Computed values

At the scalar-relativistic r2SCAN level, an isolated pair of neutral Zn and Ge atoms (lowest electronic state found) shows an ε_HOMO(R = 2 Å) of -5.00 eV and an ε_HOMO(R = 2.2 Å) of -4.81 eV.

At the HSE06-D3//r2SCAN+rVV10 level, hexafluorobutadiene adsorbed on hydroxylated bixbyite Y2O3(111), with 3.1 bridging OH per nm² (coverage 0.52 per nm², reacted: split into C4F5 (on O and Y) and F (on Y), 1 C-F bond opened) (remark: not checked against measurements; other products may be lower) shows a reactive chemisorption energy, gas-phase reference (negative = exothermic) of -3.92 eV.

According to ωB97M-V//PBE0-D3(BJ), the gas-phase reaction PH2(NCO) → PH + HNCO (remark: not checked against measurements; the products need a change of spin) has a ΔH‡_298K for a single step of 266.0 kJ/mol, a ΔG‡ (298 K, 1 bar), one step of 265 kJ/mol, a ΔG‡ (500 K, 1 bar), one step of 264 kJ/mol and a ΔG‡ (700 K, 1 bar), one step of 263 kJ/mol.

At the ωB97M-V/SMD//B3LYP-D4 with no outer waters level, aqueous [MoF6]²⁻ (octahedral, triplet) shows a HOMO energy of -7.918 eV, a LUMO energy level (E_LUMO, potentially a diffuse state) of 0.000 eV, a solvation free energy (continuum model) of -826.8 kJ/mol and an electric dipole moment with respect to the center of mass of 0.00 D.

According to PBE0-D3(BJ), the gas-phase reaction CHI3 → CI3 + H has a BDE at 298 K of 364.4 kJ/mol and a ΔS of reaction at T = 298 K and p = 1 bar of 119 J/(mol K).

According to r2SCAN+rVV10, an isolated slab of 5 cation layers cleaved from bulk Fm-3m fluorite CeO2 parallel to (111) (nothing adsorbed on either face) (remark: not checked against measurements) has a cation layer 1 effective coordination number (layers numbered from the surface, mean of top and bottom) of 7.0, a cation layer 2 effective coordination number (layers numbered from the surface, mean of top and bottom) of 8.0 and a cation layer 3 effective coordination number (layers numbered from the surface, mean of top and bottom) of 8.0.

At the r²SCAN level, mercury incorporated on the aluminum sublattice (Hg_Al) in α-Al2O3 (charge -1, atom: O with 3 Al at 1.80 to 1.91 Å, 2.5 Å from the defect) shows a net Bader charge on O in the ground state of -1.62 e and a defect-induced change in the Bader charge on oxygen of 0.05 e.

At the transition-state theory on optB88-vdW//r2SCAN+rVV10 level, the reaction MoO2Cl2 → MoO2Cl* + Cl* at a full inhibitor layer of aniline (bound by aniline → C6H6N* + ½ H2; 2.0 per nm²) on bare (0001) face of cobalt (1.47 nm² slab cell, gas phase at 10 Pa) (remark: not checked against measurements; a higher saddle may lie on the way; from a constrained structure, not a true saddle; the inhibitors move aside, over an unknown barrier; with estimated vibrations) shows a log10(k_−1/s⁻¹) for the reverse step at 400 °C of 11.5 and a log10 of the forward turnover frequency in s⁻¹ at 400 °C, neglecting the reverse reaction of 4.2.

At the scalar-relativistic LDA level, the Ca + Hf system (two neutral atoms in free space) (lowest electronic state found, unrestricted calculation) (remark: unlike r2SCAN's) shows a 2M_S at R = 1.1 Å of 4, a 2M_S at R = 1.8 Å of 0.00, a 2M_S at R = 2 Å of 0.00 and a 2M_S at R = 2.2 Å of 0.00.

According to r2SCAN-D4//ωB97X-D3(BJ), gaseous RhClBr2 (name: dibromochlororhodium) (remark: not checked against measurements; a ground state's spin is unsure; the ion may have a lower form) has an IE_ad of 8.99 eV.

At the LDA level, polar o-HfO2 with 6.25% of the cations replaced by Sn ((111) thin film under +2% epitaxial strain, equal biaxial, one Hf30Sn2O64 SQS supercell, single-domain, Cartesian 1 along the longest lattice vector of the polar cell, 3 along +P with fluorite as the zero of polarization) (remark: not checked against measurements) shows an e33 of -1.77 C m⁻², an e31 of -2.61 C m⁻², an e32 of -1.75 C m⁻², an e15 of -0.42 C m⁻² and an e24 of 0.60 C m⁻².

At the r2SCAN with half a core hole level, an O atom (neighbours Zn at 1.91 Å (which has 3 O), Zn at 2.01 Å (4 O), Zn at 2.08 Å (4 O), Zn at 2.11 Å (4 O), Zn at 2.47 Å (5 O)) in amorphous indium zinc oxide with an atomic In:Zn ratio of 1:3 (melt-quench model no. 3, without defects, 1 eV smearing, energy calibration from the experimental ZnO peak position) (remark: not checked against measurements; a learned potential made the glass) shows an O K-edge absorption intensity at the top of peak 1 of 4 (as a cross section) of 1.20 Mb, a X-ray absorption cross-section σ at the 2nd of 4 O K-edge peaks of 0.81 Mb, an O K-edge absorption cross section at the 3rd of 4 peaks of 0.59 Mb and a σ_abs at the 4th of 4 O K-edge maxima of 0.48 Mb.